{"compound": "monoclinic La6Ru2Zn(010) surface", "space_group": "No. 12", "system": "10.5 Å film", "method": "HSE06", "vacuum work function [eV]": 2.91}
{"compound": "UAgCu4", "space_group": "F-43m", "method": "r²SCAN", "remark": "not the ground state", "density of electronic states g(E) within roughly 0.4 eV on either side of the Fermi level [states/eV per atom]": 0.959, "spin polarization near the Fermi level [%]": 51.57, "max. atomic spin moment ms [μB]": 2.137}
{"compound": "monoclinic Al2Ge2O7(010) surface", "space_group": "No. 14", "system": "9.6 Å film", "method": "r²SCAN", "calculated energy gap [eV]": 3.61}
{"compound": "MnIr3Al2", "space_group": "P-3m1", "system": "(10-10) surface, 14.7 Å film", "method": "PBEsol+DMFT", "largest persistent d-electron local moment in the paramagnet [μB]": 3.654, "largest instantaneous d-shell magnetic moment [μB]": 3.807}
{"compound": "Ba3IrO6", "space_group": "C2/m", "system": "(010) surface, 6.0 Å film", "method": "MACE-MPA-0 (machine-learned potential)", "remark": "not the ground state", "surface energy [J/m2]": 0.50}
{"compound": "trigonal CaAg2S2(11-20) surface", "space_group": "No. 164", "system": "10.3 Å film", "method": "N12-SX", "calculated energy gap [eV]": 1.93}
{"compound": "Ca2LaTaO6", "space_group": "R-3", "system": "Mo substituting for Ta, 1 in 7", "method": "HSE06", "calculated largest Eg near the Fermi energy [eV]": 2.448, "calculated energy gap between occupied and unoccupied states [eV]": 1.906, "net spin magnetisation per cell [μB]": 1, "max. atomic spin moment ms [μB]": 0.593}
{"compound": "cubic AcSCl(110) surface", "space_group": "No. 216", "system": "22.1 Å film", "method": "r2SCAN+rVV10", "ionization potential [eV]": 5.18}